First-principles data

formula, symmetry, method, result
C₆H₄CuN₆O₄, C2/m, r2SCAN+rVV10, bulk modulus 22 GPa
CaAu₂In₅, Immm, r2SCAN, absorptive part of the interband relative permittivity at 3 eV 12; absorptive part of the interband relative permittivity at 5 eV 2.8